Calculated properties

Within HSE06, trigonal Ag2SrS2 in P-3m1 is found to have a unit cell dimension a of 4.299 Å, a c of 7.011 Å, a volumetric mass density of 5.439 g/cc, a ⟨d_NN⟩ of 2.725 Å and a Sr–neighbour distance averaged over the 6 closest atoms of 2.998 Å.
LaPbSbO6 in P312 (+2% biaxial strain in the (11-20) plane) was studied in r2SCAN, where its unit cell dimension a equals 5.526 Å, its c equals 5.284 Å, its volumetric mass density equals 6.839 g/cc, its ⟨d_NN⟩ equals 2.072 Å, its distance from lead to the closest atom in its first coordination shell equals 2.158 Å and its longest Pb–neighbour distance in the first coordination sphere equals 2.192 Å.
Within r2SCAN+D3(BJ), rhombohedral aluminum monotelluride in R-3m ((0001) plane strained biaxially by +1.5%) is found to have a unit cell dimension a of 4.153 Å, a c of 25.70 Å, a volumetric mass density of 4.012 g/cc, a ⟨d_NN⟩ of 2.615 Å, a distance from aluminum to the closest atom in its first coordination shell of 2.538 Å and a longest Al–neighbour distance in the first coordination sphere of 2.691 Å.
Within PBEsol, tetragonal In2BP3 in I-4m2 ((001) plane strained biaxially by -1.2%) is found to have a unit cell dimension a of 3.701 Å, a c of 17.32 Å, a volumetric mass density of 4.667 g/cc, a ⟨d_NN⟩ of 2.291 Å, a distance from boron to the closest atom in its first coordination shell of 2.114 Å and a longest B–neighbour distance in the first coordination sphere of 2.114 Å.